Simulation summary

ZnInGaO4 (R3m), Gd_Ga defect, ordered model, neutral
functional: GGA-PBEsol
d_Gd–O (3 nearest O): 2.13 Å
Gd–O bond-stretching stiffness for each of the 3 O atoms closest to Gd: 11.6 eV/Å²
distance between Gd and its 4th closest O neighbour: 2.20 Å
Gd–O stretching force constant for the 4th nearest O atom: 6.6 eV/Å²
distance between Gd and its 5th closest O neighbour: 2.22 Å
Gd–O stretching force constant for the 5th nearest O atom: 6.4 eV/Å²